Relaxed structures from a DFT study of an O vacancy near the interface of orthorhombic HfO2(100) on amorphous SiO2

They can include metastable forms and reference structures, such as a clean host or a free molecule. Learned potentials proposed many of the starting structures, and made any amorphous part.

A periodic cell (Hf100O347Si74, charge +2), relaxed in HSE06:
521
Lattice="11.312 11.2991 0 -11.2096 11.2991 0 0 0 25.829" pbc="T T T"
O -1.622 7.971 0.006
O -0.104 10.229 0.029
O -1.567 19.279 0.013
O -0.036 21.521 0.037
O -4.498 12.386 0.141
O 2.865 6.009 0.167
O -6.32 7.644 0.215
O 4.926 7.65 0.231
O 6.762 12.376 0.159
O 2.923 17.31 0.159
O 0.33 6.762 0.329
O -4.023 8.847 0.27
O 7.23 8.844 0.271
O -1.942 13.219 0.312
O 9.322 13.209 0.3
O 0.384 18.062 0.327
O -8.806 10.923 0.394
O 2.432 10.912 0.372
O 4.909 15.437 0.436
O -6.344 15.45 0.427
Hf 1.082 4.954 0.942
Hf -8.808 13.137 0.941
Hf 2.45 13.129 0.93
Hf -2.135 15.422 0.946
Hf 1.136 16.25 0.925
Hf -2.188 4.114 0.95
Hf -7.712 9.287 1.069
Hf 3.535 9.288 1.074
Hf -0.016 8.578 1.177
Hf -4.457 10.692 1.244
Hf 0.041 19.872 1.187
Hf 4.614 5.877 1.286
Hf 6.8 10.682 1.26
Hf -5.328 14.095 1.349
Hf 4.669 17.175 1.278
Hf -3.068 7.379 1.4
Hf -0.786 11.908 1.425
Hf 10.476 11.906 1.426
Hf 5.931 14.087 1.359
Hf -3.017 18.683 1.402
O -2.506 10.706 1.754
O 8.752 10.707 1.758
O -6.987 12.911 1.791
O 4.268 12.898 1.789
O -0.345 15.012 1.845
O -0.4 3.706 1.855
O -4.711 6.185 1.883
O 1.842 8.433 1.903
O -4.662 17.494 1.884
O 1.905 19.734 1.896
O 2.012 3.397 2.437
O -5.941 10.063 2.397
O 5.314 10.062 2.416
O 0.991 12.396 2.446
O -3.542 14.632 2.421
O 7.723 14.624 2.427
O 2.067 14.695 2.426
O 0.938 1.097 2.45
O -2.408 5.593 2.584
O -7.106 7.886 2.637
O -1.374 7.908 2.552
O -2.358 16.896 2.576
O -1.326 19.21 2.555
O 3.216 5.575 2.664
O 4.142 7.895 2.662
O -0.265 10.191 2.675
O -4.742 12.321 2.715
O 6.513 12.318 2.729
O 3.28 16.872 2.665
O -0.215 21.492 2.671
O 0.776 17.427 2.948
O 0.721 6.125 2.957
O -3.779 8.632 2.995
O 7.473 8.64 3.001
O -8.241 10.69 3.032
O 3.013 10.69 3.031
O -5.918 15.299 3.038
O 5.348 15.284 3.047
O -1.493 1.621 3.115
O -1.439 12.926 3.112
Hf 0.259 2.838 3.602
Hf -4.233 5.094 3.638
Hf 2.404 7.298 3.604
Hf -6.617 11.818 3.586
Hf 4.642 11.812 3.597
Hf 0.313 14.141 3.595
Hf -4.184 16.401 3.634
Hf 2.466 18.598 3.596
Hf -2.028 9.662 3.697
Hf 9.234 9.665 3.7
Hf -5.629 8.559 3.949
Hf 3.418 4.059 4.003
Hf -0.997 6.281 4.009
Hf 5.626 8.565 3.969
Hf -10 10.838 3.968
Hf 1.26 10.838 3.975
Hf -3.288 13.114 4.003
Hf 7.973 13.109 4.012
Hf 3.471 15.356 4.004
Hf -0.942 17.581 4.001
O -0.949 4.228 4.534
O -5.453 6.503 4.488
O 5.801 6.509 4.491
O 1.262 8.756 4.531
O -3.193 11.063 4.526
O 8.067 11.06 4.541
O -7.724 13.268 4.466
O 3.541 13.262 4.479
O -0.908 15.526 4.519
O 1.304 20.053 4.505
O 0.514 1.287 5.022
O -1.728 8.079 5.049
O -6.212 10.321 5.01
O 5.041 10.327 5.044
O 0.566 12.587 5.02
O -1.68 19.379 5.045
O 2.737 5.807 5.111
O -3.934 14.861 5.052
O 7.33 14.858 5.057
O 2.791 17.106 5.112
O 1.67 3.541 5.22
O -2.823 5.807 5.21
O -7.332 8.054 5.237
O 1.723 14.837 5.211
O -2.78 17.113 5.2
O -0.538 21.642 5.245
O 3.927 8.058 5.282
O -0.593 10.342 5.253
O -5.06 12.605 5.298
O 6.207 12.6 5.315
O 0.172 6.521 5.736
O -4.338 8.798 5.683
O 6.916 8.805 5.699
O 2.453 11.046 5.734
O -8.808 11.05 5.721
O -6.555 15.559 5.721
O 4.703 15.551 5.723
O 0.217 17.813 5.725
O -2.084 13.327 5.756
O 9.186 13.326 5.758
Hf -4.451 10.859 6.242
Hf 0.124 19.899 6.24
Hf -2.187 4.07 6.273
Hf 4.55 6.318 6.261
Hf 0.063 8.603 6.252
Hf 6.827 10.86 6.269
Hf -8.912 13.093 6.256
Hf 2.348 13.094 6.258
Hf -2.142 15.377 6.266
Hf 4.602 17.622 6.253
Hf 1.355 5.114 6.638
Hf -3.182 7.397 6.571
Hf -7.629 9.639 6.588
Hf 3.636 9.648 6.626
Hf -0.888 11.936 6.585
Hf 10.382 11.929 6.59
Hf -5.374 14.176 6.639
Hf 5.887 14.174 6.645
Hf 1.407 16.415 6.635
Hf -3.125 18.701 6.569
O -4.863 6.207 7.112
O -4.824 17.532 7.123
O 1.962 19.822 7.126
O -0.37 3.979 7.195
O 1.881 8.573 7.206
O -2.634 10.804 7.158
O 8.641 10.8 7.171
O 4.158 13.044 7.219
O -7.099 13.054 7.185
O -0.315 15.257 7.16
O 0.83 1.148 7.594
O -1.413 7.934 7.64
O -5.874 10.209 7.628
O 0.875 12.43 7.583
O -1.359 19.244 7.626
O 3.128 5.664 7.675
O 5.403 10.215 7.7
O -3.608 14.743 7.704
O 7.659 14.73 7.703
O 3.192 16.939 7.679
O -2.51 5.666 7.833
O -7.001 7.944 7.835
O -0.279 10.167 7.813
O -2.469 16.973 7.809
O -0.206 21.478 7.794
O 1.985 3.39 7.916
O 4.237 7.972 7.9
O -4.714 12.464 7.937
O 6.545 12.462 7.942
O 2.03 14.676 7.915
O -3.766 8.536 8.333
O 7.49 8.53 8.346
O 0.813 17.541 8.333
O -1.514 1.75 8.422
O 0.758 6.269 8.35
O -8.193 10.78 8.362
O 3.076 10.805 8.379
O -1.473 13.037 8.423
O 5.292 15.247 8.42
O -5.969 15.266 8.414
Hf -2.115 9.726 8.816
Hf 9.204 9.698 8.847
Hf 2.539 18.702 8.846
Hf 0.199 2.868 8.928
Hf -4.35 5.201 8.882
Hf 2.477 7.391 8.871
Hf -6.491 11.939 8.916
Hf 4.776 11.954 8.941
Hf 0.223 14.18 8.912
Hf -4.291 16.515 8.884
Hf -10.039 10.779 9.13
Hf 1.223 10.8 9.112
Hf -1.094 6.386 9.161
Hf -1.043 17.701 9.154
Hf 3.426 4.021 9.326
Hf -5.602 8.678 9.265
Hf 5.701 8.674 9.283
Hf -3.324 13.234 9.312
Hf 7.961 13.215 9.303
Hf 3.458 15.33 9.319
O 1.253 20.032 9.639
O -5.569 6.589 9.688
O 5.661 6.618 9.693
O 1.27 8.748 9.818
O -0.935 15.632 9.803
O -0.912 4.377 9.877
O 8.197 11.196 9.924
O -3.029 11.227 9.954
O -7.683 13.248 9.972
O 3.587 13.258 10.018
O 0.616 1.207 10.113
O 0.697 12.529 10.087
O 2.737 5.803 10.23
O -1.69 8.152 10.23
O -6.113 10.444 10.218
O 2.765 17.114 10.23
O -1.648 19.44 10.212
O -0.631 10.366 10.31
O -0.552 21.642 10.328
O -2.865 5.946 10.383
O 5.041 10.434 10.36
O -3.939 15.013 10.377
O 7.338 14.996 10.379
O -2.834 17.258 10.36
O -7.393 8.175 10.503
O 1.61 3.504 10.589
O 3.796 8.184 10.624
O 6.22 12.746 10.568
O -5.049 12.763 10.588
O 1.655 14.825 10.608
O -4.305 8.925 10.95
O 0.118 6.652 11.04
O 6.959 8.939 10.968
O 2.246 10.84 11.036
O -6.573 15.598 11.049
O 4.692 15.606 11.022
O 0.037 17.835 10.997
O -2.138 2.188 11.117
O -9.006 10.802 11.109
O -2.124 13.508 11.129
Hf 4.468 6.374 11.449
Hf -0.06 8.706 11.351
Hf 4.47 17.687 11.408
Hf 0.175 19.928 11.413
Hf -2.26 4.242 11.488
Hf -9.022 12.832 11.488
Hf 2.195 12.858 11.485
Hf -2.203 15.571 11.46
Hf -4.578 10.937 11.634
Hf 6.825 10.954 11.626
Hf -1.324 11.733 11.644
Hf 10.088 11.729 11.66
Hf 1.202 5.198 11.794
Hf -3.152 7.503 11.817
Hf 1.268 16.55 11.823
Hf -2.993 18.826 11.822
Hf 5.943 14.342 12.024
Hf 3.662 9.73 12.052
Hf -5.298 14.34 12.075
O -4.818 17.606 12.141
O -4.934 6.303 12.155
Hf -7.94 9.448 12.308
O 1.867 19.467 12.262
O -0.454 3.944 12.502
O -0.388 15.256 12.463
O 0.328 1.468 12.621
O -2.843 11.035 12.577
O 8.509 11.075 12.57
O 0.288 12.742 12.597
O 2.905 5.927 12.747
O -1.495 8.148 12.819
O 3.06 17.043 12.801
O -0.342 10.225 12.872
O 3.543 11.994 12.881
O -7.75 12.295 12.949
O -2.423 17.076 12.946
O -1.335 19.46 12.853
O -0.213 21.567 12.905
O -2.524 5.759 12.965
O -6.104 10.349 13.044
O 6.173 12.558 13.049
O -6.684 7.693 13.148
O 5.306 10.315 13.145
O -5.138 12.554 13.088
O 1.91 3.287 13.216
O 4.656 7.69 13.157
O 1.931 14.463 13.246
O -3.721 15.073 13.183
O 7.481 15.067 13.186
Si 0.305 2.861 13.415
Si 0.296 14.14 13.391
O -4.028 8.195 13.548
O 7.315 8.205 13.534
O 2.353 9.337 13.483
O 4.519 14.534 13.49
O -6.665 14.71 13.538
Si -5.217 7.158 13.579
Si 6.124 7.169 13.565
O 0.764 5.803 13.733
Si -6.428 11.801 13.757
Si 4.922 11.81 13.757
O 0.863 17.068 13.758
Si -1.049 9.22 13.965
Si -0.883 20.547 13.997
Si -3.481 5.105 14.127
Si -3.368 16.413 14.116
O -8.546 9.796 14.174
Si 3.179 3.458 14.343
Si 2.24 6.059 14.285
Si 2.34 17.356 14.295
Si 3.195 14.725 14.354
O -4.835 5.928 14.601
O -4.707 17.246 14.598
O 0.206 8.54 14.709
O -0.281 14.004 14.841
O 0.373 19.961 14.804
O -0.229 2.672 14.87
Si 1.786 8.792 14.904
O 2.912 4.85 15.101
O -2.11 9.589 15.111
O 9.196 9.601 15.095
O 2.967 16.112 15.128
O 2.499 7.37 15.16
O 2.593 18.667 15.175
Si 1.938 20.157 15.178
O -6.452 11.966 15.379
O 4.856 11.978 15.37
O -8.378 13.603 15.419
O -2.471 16.254 15.438
O -2.595 4.95 15.46
O 2.911 13.576 15.458
O 0.361 11.644 15.907
O -10.813 11.574 15.965
Si -0.209 1.745 16.195
Si -0.271 13.091 16.175
O 1.896 9.664 16.268
Si -7.144 13.105 16.34
O -1.779 7.316 16.396
Si 4.176 13.116 16.352
O -1.738 18.649 16.401
O -6.239 14.459 16.49
O 5.099 14.455 16.499
Si -2.015 8.908 16.602
O -1.811 12.872 16.589
O 9.548 12.858 16.582
Si -2.03 20.236 16.593
Si -1.873 5.735 16.694
Si -1.828 17.069 16.695
O 1.851 20.772 16.691
O -0.474 4.984 17.009
Si 0.666 10.461 16.984
O -0.435 16.336 17.076
Si 0.627 21.734 17.137
O -3.805 14.407 17.25
O 0.576 2.614 17.305
O -0.68 9.576 17.265
O 0.533 13.922 17.298
O 7.531 14.357 17.278
O 7.755 9.147 17.388
O -0.789 20.949 17.37
O -3.392 9.16 17.451
Si -5.261 14.907 17.699
Si 6.084 14.891 17.714
O -7.578 12.674 17.84
Si -2.628 13.499 17.832
Si 8.73 13.457 17.835
O 3.765 12.667 17.851
O -2.664 16.867 18.039
Si -0.199 3.797 18.095
O -2.633 5.551 18.089
Si -0.208 15.108 18.12
O -5.202 16.478 18.107
O 6.151 16.465 18.114
O 1.098 11.143 18.387
O -10.37 11.275 18.485
O -1.549 3.089 18.673
O 8.117 12.238 18.675
O -3.289 12.317 18.698
O -1.582 14.421 18.666
Si -4.132 8.913 18.905
Si 7.052 8.91 18.863
Si -3.923 5.804 18.989
O -5.727 14.069 18.992
O 5.606 14.067 19.012
Si -3.943 17.108 18.954
O -5.75 9.05 19.164
O 5.441 9.067 19.166
O 0.681 4.323 19.31
O -3.909 7.374 19.288
O 7.265 7.374 19.255
Si -7.008 13.145 19.305
Si 4.321 13.147 19.319
O 0.685 15.568 19.353
O 1.269 6.889 19.666
O -1.149 11.317 19.708
O 1.307 18.146 19.652
Si 0.384 10.909 19.832
O 7.801 9.916 19.879
O -3.419 9.959 19.915
Si -2.725 11.416 19.913
Si 8.492 11.365 19.975
O 0.607 20.614 20.03
Si 0.401 22.195 19.96
O 0.496 9.337 20.074
O 10.068 11.235 20.108
O -6.527 11.837 20.091
O 4.797 11.851 20.126
Si 1.172 5.424 20.348
O -8.166 8.659 20.332
O 3.345 13.952 20.345
O -3.808 5.053 20.404
O 3.055 8.728 20.38
O -7.961 13.949 20.358
O -3.792 16.355 20.364
Si 1.193 16.695 20.359
Si 1.609 19.48 20.521
Si 1.526 8.219 20.555
Si -6.566 8.758 20.56
Si 4.664 8.781 20.583
O 2.648 5.099 20.883
O 2.666 16.373 20.896
O -10.138 11.688 21.117
O 1.012 11.741 21.057
O -6.132 15.585 21.208
O 5.12 15.652 21.19
O -6.058 7.419 21.319
O 5.16 7.428 21.327
O -3.003 12.187 21.285
O 8 12.168 21.26
Si 3.55 3.886 21.4
Si 3.611 15.188 21.395
O 0.198 5.497 21.644
O -6.228 9.896 21.662
O 5.038 9.906 21.69
Si -6.494 11.474 21.67
Si 4.728 11.477 21.703
Si -4.631 15.893 21.659
Si 6.621 15.908 21.678
O 0.226 16.797 21.657
O 1.066 7.917 22.081
O 1.148 19.204 22.055
O -3.933 14.55 22.203
O 7.257 14.548 22.246
O 3.281 11.739 22.307
O -7.881 11.789 22.385
O -5.351 12.318 22.431
Si -3.874 12.956 22.374
Si 7.268 12.956 22.42
Si -9.468 11.943 22.545
Si 1.708 11.956 22.49
O 5.776 12.356 22.558
O -4.773 5.757 22.82
Si 0.449 6.599 22.809
O -4.728 17.051 22.793
Si 0.506 17.909 22.805
Si -5.797 7.013 22.865
Si 5.452 7.004 22.864
O 3.333 3.673 22.997
O 3.407 14.945 22.989
O 1.388 2.107 23.142
O 1.415 13.427 23.104
O 4.081 6.678 23.642
O 1.213 10.889 23.623
O 4.133 17.994 23.627
O -0.912 6.742 23.661
O -5.087 8.212 23.721
O 6.163 8.197 23.73
O -9.97 10.861 23.655
O -0.85 18.072 23.662
O 1.604 6.202 23.85
O -3.091 12.717 23.774
O 8.129 12.702 23.773
O 1.659 17.507 23.848
Si 2.498 2.842 24.107
Si 2.538 14.127 24.085
Si 2.814 6.943 24.643
Si 2.872 18.249 24.638
O 3.335 13.019 24.927
O -7.893 13.052 24.953
Si -1.121 6.426 25.249
O 2.642 8.467 25.154
Si -5.388 8.675 25.218
Si 5.861 8.672 25.224
Si -10.101 11.06 25.233
Si 1.136 11.069 25.21
Si -1.068 17.737 25.245
O 2.703 19.771 25.152
Si -3.301 13.231 25.257
Si 7.953 13.219 25.261
O 1.858 3.567 25.474
O -0.632 4.779 25.509
O 1.914 14.863 25.455
O -0.582 16.085 25.496
O -6.058 10.098 25.61
O 5.193 10.095 25.621
O -3.797 14.726 25.619
O 7.46 14.715 25.627
O 0.629 12.53 25.749
O 0.59 1.223 25.754
O -2.664 5.884 25.81
O -2.611 17.193 25.806
